{"compound": "magnesium zinc oxide Mg4ZnO5", "space_group": "No. 71", "system": "indium substituting for zinc, substituted fraction x = 1/5", "method": "PBEsol", "substitution energy [eV]": 2.32}
{"compound": "HfTa2Ge2Si4", "space_group": "No. 21", "method": "PBEsol", "lowest optical phonon at the zone centre (negative if imaginary) [cm⁻¹]": 85.80}
{"compound": "lanthanum niobate", "space_group": "No. 13", "method": "r2SCAN", "density [g/cm³]": 5.949, "mean distance to the nearest neighbour [Å]": 1.995, "lattice constant a [Å]": 5.296, "lattice constant b [Å]": 5.705, "lattice constant c [Å]": 5.494, "β of the conventional cell [°]": 95.77, "lab value": "LaNbO4 (monoclinic, C2/c): density 5.906 g/cm³ (powder, X-ray density, XRD unit cell)"}
{"compound": "zirconium tungsten oxide Zr3WO8", "space_group": "No. 1", "method": "PBE", "remark": "doubtful", "density of states within about 0.4 eV of the Fermi level [states/eV per atom]": 0.391}
{"compound": "zinc germanium nitride(11-20) slab", "space_group": "No. 160", "system": "8.1 Å thin film", "method": "PET-OMAD-S (machine-learned potential)", "surface energy [J/m2]": 1.27}
{"compound": "thortveitite-type In2Ge2O7", "space_group": "C2/m", "method": "BLYP", "calculated smallest direct gap [eV]": 1.806, "lab value": "band gap 4.43 eV"}
{"compound": "SnGeSi4N8", "space_group": "No. 160", "system": "neutral nitrogen vacancy defect (next to 1 Ge and 3 Si), 28 atoms per supercell", "method": "PBE", "calculated widest gap near the Fermi level [eV]": 0.490, "calculated gap between filled and empty levels [eV]": 0.000}
{"compound": "BiSbTe3", "space_group": "C2/m", "system": "neutral Te-on-Sb antisite, 30-atom cell, from the pure elements", "method": "PBEsol+D3(BJ)", "defect formation energy [eV]": 0.73}